DFT results

T′-La<sub>2</sub>CuO<sub>4</sub> (I4/mmm), Mo replacing La, site fraction 1/10 by r²SCAN (remark: doubtful: the result may have an error that comes from the set-up or the analysis) -> max. atomic spin moment m<sub>s</sub> 0.461 μB
rutile IrO<sub>2</sub> by rMS-RPBEl -> DOS within ~0.4 eV of E<sub>F</sub> 0.480 states/eV per atom
TaNbMoCr (F-43m) by rMS-RPBEl -> DOS within ~0.2 eV of E<sub>F</sub> 0.757 states/eV per atom, mean Fermi velocity ⟨v<sub>F</sub>⟩ 6.075 10⁵ m/s
RhTeCl (C2/m), two-dimensional (2D) nanosheet, 2 monolayers by HSEsol -> ionisation energy 6.13 eV
Rh<sub>2</sub>ZnGe (Fm-3m), neutral Ge on the Zn site, periodic cell with 32 atoms by r2SCAN+SOC -> DOS within ~0.4 eV of E<sub>F</sub> 0.543 states/eV per atom
RuPd2NiGe2 (P42/nmc), (100) surface, 7.3 Å film by GGA-PBEsol -> surface energy γ 1.70 J m⁻²
beta1-Cu3Al (Fm-3m), Ga substituting for Al, 1 in 8 by GGA-PBEsol -> ΔE<sub>sub</sub> 0.33 eV
Ga5SbAs2Se3 (Pmm2) by PET-OMAD-S (machine-learned potential) -> B<sub>0</sub> 41 GPa
beta-Sn<sub>3</sub>N<sub>4</sub> (P6<sub>3</sub>/m) by r²SCAN -> electron effective mass 0.11 m_e
InAl<sub>5</sub>P<sub>3</sub>Sb<sub>3</sub> (P3m1), Pb replacing In, site fraction 1/4 by HSE (remark: doubtful: it includes the strain energy of another functional's geometry) -> ΔE<sub>sub</sub> 1.19 eV
(110)-oriented La<sub>2</sub>RuPd surface (Fm-3m), 10.1-Å-thick slab by mBEEF (remark: doubtful: it includes the strain energy of another functional's geometry) -> surface energy γ 0.59 J m⁻²
(11-20)-oriented Mg<sub>2</sub>Pd<sub>4</sub>AuBi surface (R-3m), 9.1-Å-thick slab by GGA-PBEsol -> theoretical electronic band gap 0.00 eV
(100)-oriented MgAg<sub>2</sub>GeSe<sub>4</sub> surface (I-4), 5.9-Å-thick slab by HSE -> theoretical electronic band gap 2.59 eV
(010)-oriented Ag<sub>2</sub>Al surface (P2<sub>1</sub>/m), 7.5-Å-thick slab by HSE -> theoretical electronic band gap 0.00 eV
SrAu6Ga2 (C2/m), neutral Sr vacancy, 36-atom cell, from the pure elements by r2SCAN-L (remark: doubtful: it includes the strain energy of another functional's geometry) -> ΔE<sub>f</sub> 3.34 eV
ScVO<sub>3</sub> (Pnma) by r²SCAN -> max. atomic spin moment m<sub>s</sub> 1.591 μB
Y<sub>4</sub>Rh<sub>3</sub>Pt (P4/mmm), Al replacing Pt, site fraction 1/4 by OFR2 (remark: doubtful: it includes the strain energy of another functional's geometry) -> ΔE<sub>sub</sub> 1.83 eV
LaTaO<sub>4</sub> (Cmc2<sub>1</sub>), Sn replacing Ta, site fraction 1/4 by LDA -> theoretical largest energy gap near the Fermi level 3.138 eV, theoretical E<sub>gap</sub> (HOMO-LUMO) 0.228 eV
(100)-oriented ordered Hg<sub>0.5</sub>Zn<sub>0.5</sub>Te surface (Pmn2<sub>1</sub>), 4.4-Å-thick slab by HISS+SOC (remark: doubtful: it includes the strain energy of another functional's geometry) -> surface energy γ 0.17 J m⁻²
BaCaCdSb2 (Cmc21), neutral Ba vacancy, 30-atom cell by HSE -> theoretical largest energy gap near the Fermi level 0.700 eV, theoretical E<sub>gap</sub> (HOMO-LUMO) 0.000 eV
Sr<sub>2</sub>Zn<sub>7</sub>Al (P-4m2) by r²SCAN -> DOS within ~0.4 eV of E<sub>F</sub> 0.437 states/eV per atom
LaPdGa2Si (Imm2), (100) surface, 12.5 Å film by optB88-vdW -> DOS within ~0.2 eV of E<sub>F</sub> 0.407 states/eV per atom
Ti2WB2 (P4/mbm), (100) surface, 6.0 Å film by r²SCAN -> work function Φ 3.89 eV
(100)-oriented Ba<sub>4</sub>PBiO surface (I4mm), 5.1-Å-thick slab by GGA-PBEsol -> theoretical lowest direct bandgap 0.612 eV
(100)-oriented CaPtAuAl<sub>2</sub> surface (P4/nmm), 4.3-Å-thick slab by HSE (remark: doubtful) -> DOS within ~0.2 eV of E<sub>F</sub> 0.429 states/eV per atom
Na<sub>3</sub>LiH<sub>12</sub>Si<sub>8</sub>O<sub>24</sub> (P1) by GGA-PBEsol (remark: doubtful: the cell isn't fully relaxed) -> directionally averaged hole effective mass (harmonic mean) 7.330 m_e, arithmetic mean of the Voigt and Reuss shear moduli 27.84 GPa, isotropic Young's modulus in the Voigt–Reuss–Hill (VRH) scheme 68.83 GPa, Γ-point frequency of the computational cell's topmost phonon branch 3485 cm-1, mixing energy relative to NaH<sub>3</sub>Si<sub>2</sub>O<sub>6</sub> and LiH<sub>3</sub>Si<sub>2</sub>O<sub>6</sub> in the Fdd2 structure 0.261 meV/atom, polycrystalline Poisson's ratio ν (Hill average) 0.236
Ti<sub>2</sub>TaCrN<sub>3</sub> (C2/m) by SCAN+rVV10 -> DOS within ~0.4 eV of E<sub>F</sub> 0.450 states/eV per atom, near-E<sub>F</sub> spin polarization -0.04 %, max. atomic spin moment m<sub>s</sub> 2.185 μB
BaMnS<sub>2</sub>O<sub>8</sub> (R-3), neutral O-site vacancy (4-fold site), periodic cell with 36 atoms by HSE -> average outward relaxation of the first-neighbor shell around the defect -0.205 angstrom, maximum host-atom displacement 0.208 angstrom
(110)-oriented Ag<sub>4</sub>Al surface (I4/m), 9.0-Å-thick slab by TASK -> theoretical electronic band gap 0.00 eV
(100)-oriented MoSi2-type Au<sub>2</sub>Al surface (I4/mmm), 11.7-Å-thick slab by EAM (force field) -> surface energy γ 1.09 J m⁻²
V4SnC2Se (P-6m2), (11-20) surface, 7.7 Å film by GGA-PBEsol -> work function Φ 4.27 eV
V<sub>2</sub>Mn<sub>3</sub>CoSi<sub>2</sub> (R3m), Pt replacing Co, site fraction 1/4 by LDA -> DOS within ~0.4 eV of E<sub>F</sub> 0.591 states/eV per atom